According to r2SCAN+rVV10, Sr$_{2}$PtP (#11) has an atomic volume of 26.0 Å³/atom.